{"formula": "InN(0001) with co-adsorbed H on surrounding sites", "case": "reaction C2H5* → H* + C2H4(g) (β-hydride elimination; the group's β H atom goes to the In atom that bore the alkyl) at two neighbouring top atoms (In-C2H5 and In-H), H on 3 of every 4 surface atoms, 1.30 nm² slab cell", "xc": "rev-vdW-DF2//r2SCAN+rVV10", "remark": "not checked against measurements", "activation barrier [eV]": 1.11, "Eb,rev from an intermediate state [eV]": 1.05, "max(Ej − Ei) over all states i and later states j of the reaction path, including the desorbed state [eV]": 1.39}
{"formula": "gas-phase dissociative electron attachment e⁻ + MnCp(CO)(NCMe) → Mn(CO)(NCMe) + Cp⁻", "case": "NCMe: acetonitrile", "xc": "B2GP-PLYP-D3(BJ)//ωB97X-D3(BJ)", "remark": "not checked against measurements; a ground state's spin is unsure; spin-contaminated", "0 K thermochemical limit for the reaction [eV]": 1.47}
{"formula": "a-HfO2 with F coverage of 6.7 nm⁻²", "case": "surface Hf atom (bonded to 3 O and 3 F, and to S of the adsorbate; 2.7 Å below the adsorbate-free surface's top heavy atom) beside intact adsorbed H2S, at a coverage of 0.84/nm²", "xc": "r2SCAN ΔSCF on r2SCAN+rVV10 geometries", "remark": "its lab check passed, but had no case like this; one small patch, and a learned potential made the glass; the surface is metastable, as it has a lower form; less sure for a transition metal in a compound", "XPS chemical shift of Hf 4f7/2 from the substrate component [eV]": 0.68, "initial-state Hf 4f7/2 chemical shift referenced to the substrate signal [eV]": 0.55, "final-state term of ΔEB(Hf 4f7/2) relative to the substrate peak [eV]": 0.13}
{"formula": "alpha-alumina", "case": "W incorporated on the Al sublattice, M_tot = 0 μ_B at q = +3, M_tot = 1 μ_B at q = +2", "xc": "DD-r2SCAN", "remark": "a lower state was found; such values missed their lab check", "photon energy of vertical emission on electron capture at charge +3, if radiative [eV]": 5.74, "vertical photoionisation energy for electron release from charge state +2 [eV]": 8.37, "vertical emission energy for radiative capture of a hole by the defect in charge state +2 [eV]": 1.78, "vertical absorption energy for exciting a valence band electron to the defect at charge +3 [eV]": 4.41}